Relaxed structures from a DFT study of these cases:
- a layer of atomic O on the Al-terminated NiAl(100) surface; 4.5 O atoms/nm²
- subsurface interstitial O under the Al-terminated NiAl(100) surface
- inward diffusion of O at the Al-terminated NiAl(100) surface
- outward diffusion of O at the Al-terminated NiAl(100) surface
- the transition state for diffusion of O into the Al-terminated NiAl(100) surface

They can include metastable forms, forms that only their symmetry keeps from distorting, and reference structures, such as a clean host or a free molecule. Many lattices were held, and may come from another functional. Learned potentials proposed many of the starting structures, and made any amorphous part.

A slab (40 Al, 32 Ni and 3 O atoms), relaxed in rev-vdW-DF2 with the first 24 atoms held:
75
Lattice="8.1419 0 0 0 8.1419 0 0 0 25" pbc="T T F"
Al 2.035 0 5.5
Al 6.106 0 5.5
Al 0 2.035 5.5
Al 4.071 2.035 5.5
Al 2.035 4.071 5.5
Al 6.106 4.071 5.5
Al 0 6.106 5.5
Al 4.071 6.106 5.5
Ni 0 0 6.939
Ni 4.071 0 6.939
Ni 2.035 2.035 6.939
Ni 6.106 2.035 6.939
Ni 0 4.071 6.939
Ni 4.071 4.071 6.939
Ni 2.035 6.106 6.939
Ni 6.106 6.106 6.939
Al 2.035 0 8.379
Al 6.106 0 8.379
Al 0 2.035 8.379
Al 4.071 2.035 8.379
Al 2.035 4.071 8.379
Al 6.106 4.071 8.379
Al 0 6.106 8.379
Al 4.071 6.106 8.379
Ni 0.01 0.001 9.834
Ni 2.03 2.041 9.836
Ni 6.095 2.035 9.835
Ni 4.059 4.072 9.838
Ni 8.135 4.078 9.842
Ni 2.048 6.106 9.838
Ni 6.114 6.1 9.842
Ni 4.076 8.137 9.836
Al 2.056 0.011 11.27
Al 4.048 2.026 11.271
Al 8.128 2.045 11.263
Al 2.013 4.08 11.276
Al 6.082 4.07 11.272
Al 0.025 6.108 11.272
Al 4.094 6.098 11.276
Al 6.119 8.133 11.263
Ni 0.033 0.015 12.673
Ni 6.072 2.022 12.672
Ni 1.995 2.054 12.724
Ni 4.019 4.038 12.719
Ni 8.083 4.076 12.726
Ni 2.087 6.141 12.719
Ni 6.166 6.103 12.725
Ni 4.111 8.126 12.724
Al 6.181 0.029 14.141
Al 8.066 2.01 14.141
Al 1.962 4.12 14.141
Al 4.145 6.061 14.14
Al 2.083 0.041 14.164
Al 4.023 1.999 14.165
Al 6.008 4.04 14.155
Al 0.099 6.139 14.156
Ni 7.97 4.064 15.543
Ni 6.278 6.116 15.54
Ni 1.892 2.14 15.581
Ni 3.873 3.992 15.626
Ni 2.234 6.191 15.624
Ni 4.214 8.043 15.583
Ni 5.878 2.111 15.79
Ni 0.23 8.07 15.789
Al 8.026 2.042 16.902
Al 6.224 8.138 16.901
Al 1.886 4.127 17.05
Al 2.184 0.044 17.101
Al 3.925 2 17.101
Al 6.016 4.116 17.074
Al 0.09 6.066 17.073
Al 4.22 6.056 17.051
O 1.008 5.105 18.233
O 5.11 5.089 18.234
O 3.05 1.026 18.276

A slab (40 Al, 32 Ni and 3 O atoms), relaxed in rev-vdW-DF2 with the first 24 atoms held:
75
Lattice="8.1419 0 0 0 8.1419 0 0 0 25" pbc="T T F"
Al 2.035 0 5.5
Al 6.106 0 5.5
Al 0 2.035 5.5
Al 4.071 2.035 5.5
Al 2.035 4.071 5.5
Al 6.106 4.071 5.5
Al 0 6.106 5.5
Al 4.071 6.106 5.5
Ni 0 0 6.939
Ni 4.071 0 6.939
Ni 2.035 2.035 6.939
Ni 6.106 2.035 6.939
Ni 0 4.071 6.939
Ni 4.071 4.071 6.939
Ni 2.035 6.106 6.939
Ni 6.106 6.106 6.939
Al 2.035 0 8.379
Al 6.106 0 8.379
Al 0 2.035 8.379
Al 4.071 2.035 8.379
Al 2.035 4.071 8.379
Al 6.106 4.071 8.379
Al 0 6.106 8.379
Al 4.071 6.106 8.379
Ni 0.008 0.009 9.84
Ni 2.034 2.037 9.845
Ni 6.097 2.027 9.84
Ni 4.062 4.063 9.84
Ni 8.14 4.073 9.832
Ni 2.044 6.115 9.84
Ni 6.108 6.105 9.832
Ni 4.072 8.141 9.845
Al 2.048 0.013 11.28
Al 4.058 2.023 11.28
Al 8.127 2.04 11.27
Al 2.031 4.086 11.27
Al 6.093 4.058 11.264
Al 0.012 6.12 11.264
Al 4.075 6.093 11.27
Al 6.12 8.138 11.27
Ni 0.019 0.007 12.719
Ni 6.085 2.029 12.719
Ni 1.988 2.082 12.722
Ni 4.064 4.052 12.719
Ni 8.119 4.094 12.668
Ni 2.042 6.128 12.719
Ni 6.128 6.085 12.667
Ni 4.116 8.097 12.723
Al 2.087 0.056 14.129
Al 4.015 1.983 14.129
Al 8.087 2.085 14.158
Al 1.986 4.126 14.158
Al 6.124 4.092 14.168
Al 4.119 6.056 14.16
Al 8.121 6.088 14.168
Al 6.157 8.093 14.16
Ni 0.119 0.06 15.545
Ni 5.983 1.979 15.542
Ni 4.011 3.952 15.545
Ni 2.091 6.23 15.542
Ni 1.923 2.148 15.602
Ni 4.178 8.035 15.607
Ni 0.005 4.065 15.863
Ni 6.098 6.114 15.862
Al 6.026 3.994 16.945
Al 0.076 6.185 16.945
Al 2.1 0.071 17.037
Al 4 1.97 17.037
Al 6.207 0.04 17.108
Al 8.034 1.997 17.108
Al 2.073 4.178 17.108
Al 4.031 6.006 17.107
O 3.038 1.033 18.195
O 7.116 1.023 18.267
O 3.047 5.098 18.266

A slab (40 Al, 32 Ni and 3 O atoms), relaxed in rev-vdW-DF2 with the first 24 atoms held:
75
Lattice="8.1419 0 0 0 8.1419 0 0 0 25" pbc="T T F"
Al 2.035 0 5.5
Al 6.106 0 5.5
Al 0 2.035 5.5
Al 4.071 2.035 5.5
Al 2.035 4.071 5.5
Al 6.106 4.071 5.5
Al 0 6.106 5.5
Al 4.071 6.106 5.5
Ni 0 0 6.939
Ni 4.071 0 6.939
Ni 2.035 2.035 6.939
Ni 6.106 2.035 6.939
Ni 0 4.071 6.939
Ni 4.071 4.071 6.939
Ni 2.035 6.106 6.939
Ni 6.106 6.106 6.939
Al 2.035 0 8.379
Al 6.106 0 8.379
Al 0 2.035 8.379
Al 4.071 2.035 8.379
Al 2.035 4.071 8.379
Al 6.106 4.071 8.379
Al 0 6.106 8.379
Al 4.071 6.106 8.379
Ni 2.041 2.031 9.83
Ni 6.102 2.031 9.834
Ni 8.139 4.07 9.849
Ni 2.037 6.108 9.836
Ni 6.101 6.109 9.834
Ni 8.141 8.139 9.839
Ni 4.077 0.004 9.85
Ni 4.074 4.076 9.85
Al 2.038 0.005 11.268
Al 0.008 2.028 11.269
Al 4.066 2.042 11.276
Al 2.038 4.062 11.258
Al 6.105 4.077 11.272
Al 4.08 6.116 11.278
Al 8.13 6.106 11.272
Al 6.109 8.128 11.282
Ni 6.114 2.023 12.647
Ni 2.037 6.125 12.649
Ni 2.029 2.004 12.717
Ni 0.003 4.073 12.687
Ni 4.07 4.114 12.715
Ni 0.019 8.123 12.705
Ni 4.056 8.129 12.725
Ni 6.099 6.105 12.753
Al 4.091 2.049 14.121
Al 8.121 1.989 14.141
Al 6.103 4.012 14.128
Al 2.027 4.091 14.072
Al 6.12 0.01 14.164
Al 0.071 6.114 14.168
Al 3.989 6.149 14.267
Al 2.01 8.138 14.255
Ni 4.094 0.129 15.488
Ni 4.058 4.039 15.471
Ni 8.126 3.987 15.498
Ni 2.071 2.159 15.612
Ni 6.118 6.015 15.556
Ni 8.088 0.012 15.658
Ni 5.99 1.992 15.84
Ni 2.272 6.662 16.311
Al 1.964 4.324 16.769
Al 0.03 6.143 16.924
Al 0.041 1.999 16.952
Al 6.35 4.076 17.027
Al 6.049 8.011 17.045
Al 4.344 5.763 17.349
Al 4.147 2.71 17.519
Al 3.314 0.073 17.793
O 4.977 4.235 18.239
O 4.853 7.286 18.269
O 3.369 1.6 18.595

A slab (40 Al, 32 Ni and 3 O atoms), relaxed in rev-vdW-DF2 with the first 24 atoms held:
75
Lattice="8.1419 0 0 0 8.1419 0 0 0 25" pbc="T T F"
Al 2.035 0 5.5
Al 6.106 0 5.5
Al 0 2.035 5.5
Al 4.071 2.035 5.5
Al 2.035 4.071 5.5
Al 6.106 4.071 5.5
Al 0 6.106 5.5
Al 4.071 6.106 5.5
Ni 0 0 6.939
Ni 4.071 0 6.939
Ni 2.035 2.035 6.939
Ni 6.106 2.035 6.939
Ni 0 4.071 6.939
Ni 4.071 4.071 6.939
Ni 2.035 6.106 6.939
Ni 6.106 6.106 6.939
Al 2.035 0 8.379
Al 6.106 0 8.379
Al 0 2.035 8.379
Al 4.071 2.035 8.379
Al 2.035 4.071 8.379
Al 6.106 4.071 8.379
Al 0 6.106 8.379
Al 4.071 6.106 8.379
Ni 0.011 0.011 9.845
Ni 2.038 2.038 9.847
Ni 6.105 2.037 9.825
Ni 4.061 4.061 9.842
Ni 8.133 4.08 9.846
Ni 2.037 6.105 9.825
Ni 6.104 6.104 9.835
Ni 4.08 8.133 9.846
Al 2.061 0.002 11.269
Al 4.07 2.012 11.272
Al 0.002 2.06 11.269
Al 2.013 4.069 11.272
Al 6.083 4.077 11.272
Al 4.077 6.083 11.272
Al 8.139 6.125 11.269
Al 6.126 8.138 11.269
Ni 0.05 0.05 12.696
Ni 2.033 2.033 12.722
Ni 6.111 2.038 12.659
Ni 4.018 4.017 12.72
Ni 8.086 4.118 12.724
Ni 2.038 6.11 12.659
Ni 6.111 6.111 12.723
Ni 4.118 8.086 12.724
Al 6.189 0.054 14.144
Al 0.054 6.188 14.144
Al 4.114 1.964 14.159
Al 8.095 2.095 14.17
Al 6.016 4.039 14.161
Al 1.965 4.114 14.159
Al 4.039 6.015 14.162
Al 2.096 8.094 14.17
Ni 2.038 2.037 15.453
Ni 7.988 4.197 15.545
Ni 6.126 6.125 15.508
Ni 4.198 7.987 15.546
Ni 3.915 3.914 15.622
Ni 0.175 0.174 15.707
Ni 6.066 2.142 15.899
Ni 2.143 6.065 15.899
Al 8.138 6.218 16.917
Al 6.219 8.137 16.917
Al 2.145 0.021 17.086
Al 4.012 1.914 17.079
Al 0.022 2.144 17.086
Al 1.915 4.011 17.079
Al 6.036 4.172 17.11
Al 4.173 6.035 17.111
O 3.146 0.903 18.228
O 0.904 3.145 18.228
O 5.059 5.057 18.277

A slab (40 Al, 32 Ni and 3 O atoms), relaxed in rev-vdW-DF2 with the first 24 atoms held:
75
Lattice="8.1419 0 0 0 8.1419 0 0 0 25" pbc="T T F"
Al 2.035 0 5.5
Al 6.106 0 5.5
Al 0 2.035 5.5
Al 4.071 2.035 5.5
Al 2.035 4.071 5.5
Al 6.106 4.071 5.5
Al 0 6.106 5.5
Al 4.071 6.106 5.5
Ni 0 0 6.939
Ni 4.071 0 6.939
Ni 2.035 2.035 6.939
Ni 6.106 2.035 6.939
Ni 0 4.071 6.939
Ni 4.071 4.071 6.939
Ni 2.035 6.106 6.939
Ni 6.106 6.106 6.939
Al 2.035 0 8.379
Al 6.106 0 8.379
Al 0 2.035 8.379
Al 4.071 2.035 8.379
Al 2.035 4.071 8.379
Al 6.106 4.071 8.379
Al 0 6.106 8.379
Al 4.071 6.106 8.379
Ni 0.004 0.009 9.835
Ni 2.031 2.042 9.838
Ni 6.098 2.031 9.837
Ni 4.066 4.063 9.837
Ni 8.136 4.075 9.84
Ni 2.045 6.111 9.836
Ni 6.11 6.101 9.84
Ni 4.077 8.138 9.838
Al 2.052 0.017 11.27
Al 4.052 2.018 11.274
Al 8.127 2.05 11.271
Al 2.026 4.08 11.272
Al 6.096 4.061 11.271
Al 0.014 6.121 11.263
Al 4.086 6.093 11.271
Al 6.115 8.133 11.272
Ni 0.035 0.025 12.687
Ni 6.07 2.012 12.705
Ni 1.995 2.055 12.731
Ni 4.047 4.036 12.704
Ni 8.125 4.109 12.707
Ni 2.06 6.143 12.687
Ni 6.144 6.09 12.707
Ni 4.089 8.103 12.732
Al 8.074 2.064 14.148
Al 6.061 4.026 14.144
Al 2.017 4.141 14.136
Al 4.099 6.04 14.148
Al 6.174 8.123 14.136
Al 2.061 0.029 14.196
Al 4.014 1.981 14.153
Al 0.067 6.173 14.154
Ni 5.974 2.023 15.634
Ni 1.897 2.166 15.574
Ni 4.059 3.941 15.634
Ni 8.031 4.134 15.566
Ni 6.169 5.995 15.566
Ni 4.199 8.006 15.575
Ni 0.119 0.188 15.787
Ni 2.222 6.228 15.786
Al 1.976 4.151 16.889
Al 0.069 6.175 16.906
Al 6.183 8.082 16.89
Al 2.121 0.089 17.104
Al 3.986 1.953 17.062
Al 8.061 2.17 17.093
Al 4.204 6.029 17.093
Al 6.11 4.079 17.502
O 3.06 1.034 18.249
O 7.17 2.972 18.36
O 5.005 5.139 18.36

A slab (40 Al, 32 Ni and 3 O atoms), relaxed in rev-vdW-DF2 with the first 24 atoms held:
75
Lattice="8.1419 0 0 0 8.1419 0 0 0 25" pbc="T T F"
Al 2.035 0 5.5
Al 6.106 0 5.5
Al 0 2.035 5.5
Al 4.071 2.035 5.5
Al 2.035 4.071 5.5
Al 6.106 4.071 5.5
Al 0 6.106 5.5
Al 4.071 6.106 5.5
Ni 0 0 6.939
Ni 4.071 0 6.939
Ni 2.035 2.035 6.939
Ni 6.106 2.035 6.939
Ni 0 4.071 6.939
Ni 4.071 4.071 6.939
Ni 2.035 6.106 6.939
Ni 6.106 6.106 6.939
Al 2.035 0 8.379
Al 6.106 0 8.379
Al 0 2.035 8.379
Al 4.071 2.035 8.379
Al 2.035 4.071 8.379
Al 6.106 4.071 8.379
Al 0 6.106 8.379
Al 4.071 6.106 8.379
Ni 4.078 0.003 9.85
Ni 2.041 2.03 9.829
Ni 6.103 2.031 9.834
Ni 8.139 4.07 9.849
Ni 2.037 6.108 9.836
Ni 6.101 6.109 9.834
Ni 8.14 8.139 9.839
Ni 4.075 4.077 9.85
Al 2.038 0.005 11.267
Al 0.008 2.029 11.268
Al 4.066 2.041 11.276
Al 2.038 4.062 11.258
Al 6.105 4.078 11.272
Al 4.081 6.116 11.279
Al 8.13 6.106 11.273
Al 6.109 8.128 11.282
Ni 6.115 2.024 12.645
Ni 2.038 6.125 12.649
Ni 2.03 2.004 12.715
Ni 0.004 4.074 12.688
Ni 4.072 4.115 12.716
Ni 0.019 8.124 12.706
Ni 4.056 8.127 12.726
Ni 6.099 6.106 12.754
Al 4.093 2.048 14.119
Al 8.122 1.991 14.14
Al 6.105 4.014 14.129
Al 2.028 4.089 14.069
Al 6.119 0.014 14.164
Al 0.074 6.115 14.171
Al 3.986 6.149 14.273
Al 2.011 8.14 14.255
Ni 4.095 0.131 15.492
Ni 4.061 4.034 15.471
Ni 8.129 3.986 15.5
Ni 2.07 2.16 15.612
Ni 6.118 6.022 15.554
Ni 8.09 0.019 15.655
Ni 5.99 2.001 15.844
Ni 2.267 6.688 16.329
Al 1.971 4.342 16.758
Al 0.03 6.149 16.926
Al 0.041 2.002 16.953
Al 6.355 4.089 17.029
Al 6.054 8.02 17.046
Al 4.346 5.778 17.349
Al 4.151 2.728 17.529
Al 3.325 0.089 17.806
O 4.982 4.253 18.241
O 4.862 7.298 18.274
O 3.382 1.616 18.607

A slab (40 Al, 32 Ni and 3 O atoms), relaxed in rev-vdW-DF2 with the first 24 atoms held:
75
Lattice="8.1419 0 0 0 8.1419 0 0 0 25" pbc="T T F"
Al 2.035 0 5.5
Al 6.106 0 5.5
Al 0 2.035 5.5
Al 4.071 2.035 5.5
Al 2.035 4.071 5.5
Al 6.106 4.071 5.5
Al 0 6.106 5.5
Al 4.071 6.106 5.5
Ni 0 0 6.939
Ni 4.071 0 6.939
Ni 2.035 2.035 6.939
Ni 6.106 2.035 6.939
Ni 0 4.071 6.939
Ni 4.071 4.071 6.939
Ni 2.035 6.106 6.939
Ni 6.106 6.106 6.939
Al 2.035 0 8.379
Al 6.106 0 8.379
Al 0 2.035 8.379
Al 4.071 2.035 8.379
Al 2.035 4.071 8.379
Al 6.106 4.071 8.379
Al 0 6.106 8.379
Al 4.071 6.106 8.379
Ni 8.139 0 9.834
Ni 2.031 2.032 9.847
Ni 6.097 2.03 9.83
Ni 0.008 4.077 9.835
Ni 4.071 4.068 9.833
Ni 2.044 6.111 9.85
Ni 6.113 6.111 9.829
Ni 4.064 8.136 9.854
Al 2.021 0.003 11.282
Al 4.056 2.031 11.272
Al 8.13 2.038 11.26
Al 2.049 4.072 11.278
Al 6.111 4.07 11.258
Al 0.014 6.118 11.27
Al 4.089 6.094 11.271
Al 6.096 8.137 11.274
Ni 8.098 0.025 12.716
Ni 1.996 2.037 12.716
Ni 6.091 2.044 12.678
Ni 4.119 4.055 12.714
Ni 8.132 4.074 12.666
Ni 2.068 6.115 12.71
Ni 6.144 6.085 12.706
Ni 4.055 8.125 12.709
Al 4.057 2.005 14.138
Al 2.048 4.078 14.118
Al 0.049 6.146 14.14
Al 4.161 6.061 14.14
Al 1.961 0.017 14.199
Al 8.059 2.087 14.157
Al 6.15 4.053 14.202
Al 6.068 8.118 14.172
Ni 1.94 2.078 15.516
Ni 2.171 6.109 15.512
Ni 3.984 8.099 15.488
Ni 8.012 0.09 15.61
Ni 4.104 3.889 15.689
Ni 0.121 4.31 15.733
Ni 6.379 6.104 15.786
Ni 5.906 1.837 15.855
Al 8.107 2.098 16.911
Al 6.195 3.996 16.935
Al 2.078 4.089 16.924
Al 4.197 5.929 16.891
Al 3.85 1.961 17.078
Al 0.403 6.46 17.158
Al 5.847 7.969 17.156
O 4.463 7.08 18.288
Al 2.836 7.879 18.38
O 1.356 7.009 18.539
O 3.181 1.407 18.592

A slab (40 Al, 32 Ni and 3 O atoms), relaxed in rev-vdW-DF2 with the first 24 atoms held:
75
Lattice="8.1419 0 0 0 8.1419 0 0 0 25" pbc="T T F"
Al 2.035 0 5.5
Al 6.106 0 5.5
Al 0 2.035 5.5
Al 4.071 2.035 5.5
Al 2.035 4.071 5.5
Al 6.106 4.071 5.5
Al 0 6.106 5.5
Al 4.071 6.106 5.5
Ni 0 0 6.939
Ni 4.071 0 6.939
Ni 2.035 2.035 6.939
Ni 6.106 2.035 6.939
Ni 0 4.071 6.939
Ni 4.071 4.071 6.939
Ni 2.035 6.106 6.939
Ni 6.106 6.106 6.939
Al 2.035 0 8.379
Al 6.106 0 8.379
Al 0 2.035 8.379
Al 4.071 2.035 8.379
Al 2.035 4.071 8.379
Al 6.106 4.071 8.379
Al 0 6.106 8.379
Al 4.071 6.106 8.379
Ni 2.041 2.036 9.835
Ni 6.105 2.03 9.832
Ni 2.036 6.113 9.831
Ni 6.104 6.104 9.833
Ni 8.138 8.137 9.836
Ni 0.013 4.073 9.852
Ni 4.073 4.075 9.853
Ni 4.058 8.14 9.852
Al 2.016 0.012 11.279
Al 0.014 2.03 11.262
Al 4.06 2.036 11.268
Al 2.051 4.077 11.274
Al 6.125 4.072 11.261
Al 4.072 6.11 11.276
Al 8.139 6.105 11.276
Al 6.091 8.121 11.264
Ni 6.119 2.013 12.621
Ni 2.023 2.032 12.736
Ni 0.038 4.063 12.698
Ni 4.108 4.09 12.696
Ni 2.029 6.145 12.687
Ni 6.111 6.092 12.72
Ni 4.039 8.136 12.703
Ni 8.1 8.134 12.702
Al 4.109 2.034 14.121
Al 6.168 3.987 14.114
Al 2.093 4.145 14.129
Al 1.931 0.025 14.237
Al 6.074 0.002 14.168
Al 8.092 1.992 14.16
Al 0.031 6.134 14.179
Al 4.037 6.119 14.203
Ni 4.001 0.058 15.407
Ni 4.177 4.015 15.447
Ni 0.102 4.066 15.493
Ni 2.072 2.192 15.551
Ni 6.102 5.96 15.603
Ni 7.927 8.122 15.723
Ni 5.852 1.851 16.02
Ni 2.14 6.362 15.962
Al 0.029 1.997 16.908
Al 6.338 3.976 16.935
Al 1.91 4.193 17.01
Al 8.138 6.124 17.004
Al 5.834 7.871 17.087
Al 4.167 5.571 17.314
Al 3.925 2.488 17.484
Al 2.993 7.973 17.566
O 3.333 4.143 18.178
O 4.547 7.104 18.204
O 3.013 1.33 18.42

A slab (40 Al, 32 Ni and 3 O atoms), relaxed in rev-vdW-DF2 with the first 24 atoms held:
75
Lattice="8.1419 0 0 0 8.1419 0 0 0 25" pbc="T T F"
Al 2.035 0 5.5
Al 6.106 0 5.5
Al 0 2.035 5.5
Al 4.071 2.035 5.5
Al 2.035 4.071 5.5
Al 6.106 4.071 5.5
Al 0 6.106 5.5
Al 4.071 6.106 5.5
Ni 0 0 6.939
Ni 4.071 0 6.939
Ni 2.035 2.035 6.939
Ni 6.106 2.035 6.939
Ni 0 4.071 6.939
Ni 4.071 4.071 6.939
Ni 2.035 6.106 6.939
Ni 6.106 6.106 6.939
Al 2.035 0 8.379
Al 6.106 0 8.379
Al 0 2.035 8.379
Al 4.071 2.035 8.379
Al 2.035 4.071 8.379
Al 6.106 4.071 8.379
Al 0 6.106 8.379
Al 4.071 6.106 8.379
Ni 0.006 0 9.837
Ni 4.075 0 9.847
Ni 2.038 2.03 9.841
Ni 6.104 2.029 9.831
Ni 4.064 4.071 9.83
Ni 8.138 4.071 9.847
Ni 2.038 6.112 9.841
Ni 6.104 6.113 9.831
Al 2.047 0 11.284
Al 6.119 0 11.277
Al 4.07 2.033 11.271
Al 8.141 2.026 11.271
Al 2.029 4.071 11.271
Al 6.09 4.071 11.262
Al 4.07 6.109 11.272
Al 8.141 6.115 11.271
Ni 0.028 0 12.728
Ni 4.1 0 12.734
Ni 2.046 2.028 12.713
Ni 6.091 2.037 12.705
Ni 4.06 4.071 12.693
Ni 8.11 4.071 12.652
Ni 2.046 6.114 12.713
Ni 6.091 6.105 12.705
Al 8.121 2.034 14.121
Al 2.026 4.071 14.124
Al 8.121 6.107 14.121
Al 2.088 0 14.228
Al 6.151 0 14.169
Al 4.079 2.047 14.176
Al 6.051 4.072 14.152
Al 4.078 6.095 14.176
Ni 2.039 2.059 15.549
Ni 8.069 4.07 15.495
Ni 2.037 6.082 15.549
Ni 0.062 0 15.61
Ni 4.202 0.001 15.594
Ni 6.05 2.013 15.705
Ni 6.049 6.131 15.705
Ni 4.009 4.072 15.774
Al 0.058 2.05 16.909
Al 1.904 4.071 16.934
Al 0.057 6.091 16.909
Al 6.119 4.072 16.957
Al 6.314 0.001 17.105
Al 3.903 2.008 17.117
Al 3.902 6.136 17.118
O 6.098 0.001 18.832
O 3.66 1.528 18.772
O 3.66 6.615 18.773
Al 4.39 0.001 19.048

A slab (40 Al, 32 Ni and 3 O atoms), relaxed in rev-vdW-DF2 with the first 24 atoms held:
75
Lattice="8.1419 0 0 0 8.1419 0 0 0 25" pbc="T T F"
Al 2.035 0 5.5
Al 6.106 0 5.5
Al 0 2.035 5.5
Al 4.071 2.035 5.5
Al 2.035 4.071 5.5
Al 6.106 4.071 5.5
Al 0 6.106 5.5
Al 4.071 6.106 5.5
Ni 0 0 6.939
Ni 4.071 0 6.939
Ni 2.035 2.035 6.939
Ni 6.106 2.035 6.939
Ni 0 4.071 6.939
Ni 4.071 4.071 6.939
Ni 2.035 6.106 6.939
Ni 6.106 6.106 6.939
Al 2.035 0 8.379
Al 6.106 0 8.379
Al 0 2.035 8.379
Al 4.071 2.035 8.379
Al 2.035 4.071 8.379
Al 6.106 4.071 8.379
Al 0 6.106 8.379
Al 4.071 6.106 8.379
Ni 2.048 2.03 9.847
Ni 6.101 2.025 9.846
Ni 4.069 4.069 9.82
Ni 8.141 4.058 9.834
Ni 2.041 6.115 9.846
Ni 6.103 6.115 9.843
Ni 8.135 8.139 9.829
Ni 4.073 0.014 9.865
Al 2.02 0.015 11.276
Al 0.015 2.002 11.265
Al 4.072 2.058 11.294
Al 2.051 4.06 11.257
Al 6.086 4.07 11.253
Al 4.084 6.113 11.266
Al 8.135 6.107 11.252
Al 6.109 8.136 11.293
Ni 8.14 4.034 12.586
Ni 2.034 6.118 12.633
Ni 4.009 0.012 12.704
Ni 6.16 2.052 12.69
Ni 4.061 4.127 12.748
Ni 6.116 6.075 12.725
Ni 2.014 2.024 12.767
Ni 0.034 8.121 12.765
Al 6.074 0.025 14.094
Al 4.136 2.068 14.11
Al 6.179 4.033 14.136
Al 2.018 4.071 14.123
Al 0.019 6.058 14.112
Al 3.989 6.153 14.166
Al 0.021 2.032 14.258
Al 1.984 8.073 14.346
O 0.929 4.952 15.381
Ni 4.1 0.113 15.55
Ni 6.027 6.144 15.478
Ni 2.234 2.072 15.564
Ni 7.95 8.054 15.639
Ni 6.101 1.964 15.677
Ni 4.185 4.107 15.652
Ni 0.149 3.142 16.517
Al 8.14 5.937 16.829
Al 6.209 4.096 16.91
Al 2.126 4.425 16.865
Ni 2.022 7.28 16.875
Al 4.153 6.164 17.002
Al 4.126 2.213 17.069
Al 6.037 8.076 17.062
Al 0.905 1.137 17.397
O 4.979 7.237 18.345
Al 3.419 0.07 18.515
O 3.913 1.718 18.727

A slab (40 Al, 32 Ni and 3 O atoms), relaxed in rev-vdW-DF2 with the first 24 atoms held:
75
Lattice="8.1419 0 0 0 8.1419 0 0 0 25" pbc="T T F"
Al 2.035 0 5.5
Al 6.106 0 5.5
Al 0 2.035 5.5
Al 4.071 2.035 5.5
Al 2.035 4.071 5.5
Al 6.106 4.071 5.5
Al 0 6.106 5.5
Al 4.071 6.106 5.5
Ni 0 0 6.939
Ni 4.071 0 6.939
Ni 2.035 2.035 6.939
Ni 6.106 2.035 6.939
Ni 0 4.071 6.939
Ni 4.071 4.071 6.939
Ni 2.035 6.106 6.939
Ni 6.106 6.106 6.939
Al 2.035 0 8.379
Al 6.106 0 8.379
Al 0 2.035 8.379
Al 4.071 2.035 8.379
Al 2.035 4.071 8.379
Al 6.106 4.071 8.379
Al 0 6.106 8.379
Al 4.071 6.106 8.379
Ni 4.074 0.007 9.844
Ni 8.136 0.007 9.83
Ni 2.04 2.03 9.83
Ni 6.094 2.038 9.847
Ni 4.076 4.065 9.847
Ni 2.048 6.106 9.836
Ni 6.105 6.109 9.841
Ni 8.139 4.064 9.854
Al 0.005 6.111 11.245
Al 2.036 0.01 11.267
Al 0.002 2.032 11.267
Al 4.052 2.026 11.29
Al 2.043 4.055 11.259
Al 6.108 4.074 11.275
Al 4.09 6.114 11.266
Al 6.096 8.139 11.275
Ni 2.068 6.114 12.614
Ni 2.021 2.015 12.74
Ni 6.085 2.029 12.67
Ni 0.023 4.074 12.685
Ni 4.069 4.097 12.699
Ni 6.113 6.107 12.711
Ni 0.009 8.133 12.663
Ni 4.034 8.106 12.764
Al 8.1 2.01 14.12
Al 6.075 4.04 14.144
Al 2.069 4.131 14.126
Al 0.037 6.096 14.079
Al 6.098 8.128 14.137
Al 4.072 2.06 14.161
Al 2.051 0.001 14.289
Al 4.057 6.117 14.265
O 1.118 6.959 15.392
Ni 1.995 2.167 15.522
Ni 8.092 4.026 15.478
Ni 4.149 0.088 15.599
Ni 6.203 6.029 15.604
Ni 6.047 1.982 15.713
Ni 4.114 4.112 15.696
Ni 7.886 0.218 15.757
Ni 2.679 6.326 16.576
Al 1.97 4.126 16.926
Al 0.207 6.169 16.881
Al 3.971 2.155 17.048
Al 0.092 2.096 17.063
Al 6.312 3.931 17.084
Al 6.094 8.061 17.153
Al 4.657 5.731 17.555
Al 3.416 7.97 18.077
O 5.101 7.271 18.486
O 3.453 1.482 18.581

A slab (40 Al, 32 Ni and 3 O atoms), relaxed in rev-vdW-DF2 with the first 24 atoms held:
75
Lattice="8.1419 0 0 0 8.1419 0 0 0 25" pbc="T T F"
Al 2.035 0 5.5
Al 6.106 0 5.5
Al 0 2.035 5.5
Al 4.071 2.035 5.5
Al 2.035 4.071 5.5
Al 6.106 4.071 5.5
Al 0 6.106 5.5
Al 4.071 6.106 5.5
Ni 0 0 6.939
Ni 4.071 0 6.939
Ni 2.035 2.035 6.939
Ni 6.106 2.035 6.939
Ni 0 4.071 6.939
Ni 4.071 4.071 6.939
Ni 2.035 6.106 6.939
Ni 6.106 6.106 6.939
Al 2.035 0 8.379
Al 6.106 0 8.379
Al 0 2.035 8.379
Al 4.071 2.035 8.379
Al 2.035 4.071 8.379
Al 6.106 4.071 8.379
Al 0 6.106 8.379
Al 4.071 6.106 8.379
Ni 4.062 0.003 9.84
Ni 8.139 0.001 9.835
Ni 2.039 2.03 9.828
Ni 6.104 2.031 9.83
Ni 0.01 4.068 9.849
Ni 4.071 4.073 9.834
Ni 2.04 6.108 9.842
Ni 6.105 6.112 9.839
Al 2.027 0.002 11.278
Al 0.01 2.031 11.266
Al 4.065 2.033 11.271
Al 2.049 4.062 11.271
Al 6.114 4.072 11.258
Al 0.005 6.111 11.268
Al 4.074 6.12 11.272
Al 6.087 8.141 11.271
Ni 4.034 0.025 12.748
Ni 8.112 0.01 12.689
Ni 2.04 2.025 12.731
Ni 6.107 2.042 12.665
Ni 0.022 4.059 12.672
Ni 4.095 4.074 12.675
Ni 2.041 6.101 12.694
Ni 6.115 6.101 12.691
Al 6.114 4.04 14.14
Al 0.015 6.117 14.126
Al 4.083 6.091 14.133
Al 6.087 0.027 14.15
Al 8.122 2.025 14.162
Al 4.093 2.086 14.173
Al 2.085 4.056 14.156
Al 1.959 8.138 14.193
Ni 0.056 4.07 15.504
Ni 6.118 6.109 15.548
Ni 4.045 8.132 15.473
Ni 8.04 0.014 15.643
Ni 2.077 6.097 15.581
Ni 1.994 2.054 15.676
Ni 6.026 1.987 15.799
Ni 4.119 4.054 15.763
Al 6.273 4.144 16.942
Al 0.076 6.148 16.947
O 3.042 0.866 17.039
Al 8.126 2.042 17.011
Al 1.97 4.15 17.01
Al 4.102 6.096 16.984
Al 6.067 8.013 17.082
Al 4.146 2.349 17.384
O 4.769 7.229 18.289
Al 3.521 0.316 18.7
O 4.253 1.842 19.078
